[hybrid DFT (HSE06)] HgZn5S4Te2 [R3], neutral S vacancy (site 2 of 2), 24-atom cell: theoretical widest gap near the Fermi level = 1.676 eV, theoretical gap between filled and empty levels = 1.676 eV
[TPSS] Ag5Pb2O6 [P-31m], neutral Ag vacancy (6-fold site), 26-atom cell: density of states within about 0.4 eV of the Fermi level = 0.077 states/eV per atom
[hybrid DFT (HSE06)] Tl3BS3 [P2_1/m], Al_{B} defect, 1 in 4 (remark: doubtful: it includes the strain energy of another functional's geometry): substitution energy = -0.91 eV
[AK13] LiSeAsS [Cm], Si_{As} defect, 1 in 8: theoretical gap between filled and empty levels = 0.000 eV
[DFT (r2SCAN)] Ni2Co3Fe2 [C2/m]: net moment = 1.78 μB/atom
[DFT (r2SCAN)] La4Au3Cu [Pmm2]: volume = 27.1 Å³/atom
[PET-OMAD-S (machine-learned potential)] In3Se2 [R-3m]: volume = 25.7 Å³/atom
[hybrid DFT (HSE06)] AlGdH6 [R-3m]: largest spin moment on one atom = 6.857 μB
[DFT (r2SCAN)] B6C [R-3m], Ga substituting for C, 1 in 8: substitution energy = 0.84 eV
[DFT (r2SCAN)] rock-salt CdSe, Cu_{Cd} defect, 1 in 16: substitution energy = 1.62 eV
[DFT (PBEsol)] AlFeGe [P4_2/mmc], Co_{Fe} defect, 1 in 8: substitution energy = -0.21 eV
[DFT (PBEsol)] LaPtNi4 [Cmmm]: density of states within about 0.4 eV of the Fermi level = 1.137 states/eV per atom, spin polarisation near the Fermi level = -11.56 %, shear modulus (Hill average) = 72.05 GPa, Young's modulus (Hill average) = 188.7 GPa, largest spin moment on one atom = 0.198 μB, Poisson's ratio (Hill average) = 0.310
[hybrid DFT (HSE06)] NiAgIn4 [P4/mmm], neutral In-on-Ni antisite, 24-atom cell: density of states within about 0.4 eV of the Fermi level = 0.297 states/eV per atom
[DFT (r2SCAN)] MgZn3Sn2O8 [Imm2], Ga substituting for Zn (6-fold site), 1 in 6: lattice constant a = 6.065 Å, lattice constant b = 6.255 Å, lattice constant c = 8.672 Å, mean distance from the doped site to its 6 nearest neighbours = 2.026 Å, change in volume per atom = 1.080 %
[DFT (r2SCAN)] MgTl2SiTe4 [I-42m]: mean electron mass = 0.42 m_e
[PBEsol+DMFT] Heusler AlCo2Nb [Fm-3m]: largest lasting moment of a d shell in the paramagnet = 0.551 μB, largest instantaneous moment of a d shell = 1.706 μB, mass enhancement of the quasiparticles = 2.016
[optPBE-vdW] YTe2(100) [P4/nmm], 19.7 Å film (remark: doubtful): density of states within about 0.2 eV of the Fermi level = 0.247 states/eV per atom
[hybrid DFT (HSE06)] AlLiSe2(010) [Pna2_1], 4.1 Å film: surface energy = 0.27 J/m2
[DFT (r2SCAN)] Al8CuPt2Ru [P422], Fe_{Pt} defect (next to 8 Al and 2 Cu), 1 in 8 (remark: doubtful: the cells may differ in a second way, such as a distortion that only some of them made, so their differences needn't come from the stated change): density of states within about 0.4 eV of the Fermi level = 0.365 states/eV per atom
[WC] MgPd2Ga [Fm-3m], neutral Ga vacancy, 32-atom cell: density of states within about 0.4 eV of the Fermi level = 0.421 states/eV per atom
[DFT (r2SCAN)] zinc-blende AlP [F-43m]: lattice constant a = 5.479 Å, density = 2.341 g/cm³, mean distance to the nearest neighbour = 2.372 Å, mean distance from P to its 4 nearest neighbours = 2.372 Å; vs experiment: a = 5.45 Å (zincblende, 298 K), density = 2.401 g/cm³ (zincblende)
[r2SCAN+SOC] Cu4YP2(001) [P4_2/mnm], 9.4 Å film (remark: doubtful: it includes the strain energy of another functional's geometry): surface energy = 1.34 J/m2
[WC] HgBa2O2Br2(010) [C2/m], 10.6 Å film (remark: doubtful: it includes the strain energy of another functional's geometry): surface energy = 0.44 J/m2
[rVV10] B1 LaAs: theoretical band gap = 0.00 eV